{"formula": "normal-density SiO2 continuous random network generated by bond switching", "case": "one triplet O2 molecule, at one cell's bottleneck, in a ring of 7 Si and 7 O atoms, centred 2.44 Å from the nearest atom of the undisturbed glass, closest contact O to O 2.51 Å, at the transition state", "xc": "r2SCAN+rVV10", "remark": "the glass is a bond-switching model; the search can miss sites where the gas takes an electron or reacts", "harmonic wavenumber of the guest with the glass held still (highest mode) [cm-1]": 1620, "harmonic wavenumber of the guest with the glass held still (2nd highest mode) [cm-1]": 250, "harmonic wavenumber of the guest with the glass held still (3rd highest mode) [cm-1]": 200, "harmonic wavenumber of the guest with the glass held still (4th highest mode) [cm-1]": 190, "harmonic wavenumber of the guest with the glass held still (5th highest mode) [cm-1]": 160}
{"formula": "porous organosilicate glass (SiCOH) with two methyl groups to three Si (modelled as Si27C18O45H54)", "case": "one CH4 molecule, at one cell's lowest site, centred 2.91 Å from the nearest atom of the undisturbed glass, closest contact H to H 2.51 Å, at rest", "xc": "r2SCAN+rVV10", "remark": "the glass is a bond-switching model", "harmonic wavenumber of the guest with the glass held still (13th highest mode) [cm-1]": 90}